First-principles data

RPBE//rev-vdW-DF2 predicts that an adlayer of SiH on Mo(111) (1.2 nm² cell) has a ΔEf per adsorbate at 13.3 nm^-2 vs. SiH4(g) and H2(g), mean of -0.96 eV and a ΔEf per adsorbate at 14.1 nm^-2 vs. SiH4(g) and H2(g), mean of -0.87 eV.
r2SCAN+rVV10//rev-vdW-DF2 predicts that F adlayer on the Si-terminated C54 TiSi2(111) surface (1.36 nm² of surface per periodic cell) (remark: not checked against measurements; the surface itself rearranges; at best metastable in rev-vdW-DF2; may be far too high, as forms that rebuild the surface were set aside) has a mean formation energy per adsorbate at 19.8 per nm², against F2(g) of -3.91 eV.
optB88-vdW//rev-vdW-DF2 gives NH adlayer on the Co(0001) surface (0.85 nm² of surface per periodic cell) (remark: not checked against measurements; lies above a mixture of thinner and denser layers in rev-vdW-DF2) a ΔEf per adsorbate at 10.6 nm^-2 vs. NH3(g) and H2(g), mean of -0.08 eV.
rev-vdW-DF2 predicts that CH3O adlayer on the Ir(211) surface (1.09 nm² of surface per periodic cell) (remark: the surface itself rearranges; a forced packing, past saturation) has a ΔEf per adsorbate at θ = 13.7 nm⁻² (ref. CH4(g), H2O(g), H2(g)) of 1.93 eV.